We ran r2SCAN molecular dynamics on the recoil ejection of SiF2(OH) from the surface of reconstructed OH-terminated amorphous SiO$_{2}$ after addition of HF at 4.1 per nm² (15.33 eV of recoil energy imparted along the outward normal to the entire SiF$_{2}$(OH) moiety, attached via 1 Si–O bond with its Si lying 2.76 Å beneath the topmost atom, 1.45 nm² simulation cell, 0 K, single run) (remark: a learned potential made the glass) and found that its greatest force pulling the SiF2(OH) back is 6.19 eV/Å, its rise of the SiF2(OH) at the greatest force is 0.830 Å, its angle of its flight from the normal (as the SiF2(OH) comes clear) is 60 degrees, its kinetic energy of its lateral motion (as the SiF2(OH) comes clear) is 0.49 eV, its kinetic energy of its rotation and vibration (as the SiF2(OH) comes clear) is 0.43 eV and its kinetic energy of the slab (as the SiF2(OH) comes clear) is 3.66 eV.